1. Mg₃S₂Se(010) surface (Immm), 5.3 Å film: DFT-HSE06 calculated smallest direct gap 3.447 eV